First-principles data

Compound	Symmetry	System	Theory	Density of states within about 0.2 eV of the Fermi level [states/eV per atom]
Pd8SnSb2	C2/m	(100) face, 13.8 Å film	BEEF-vdW	0.434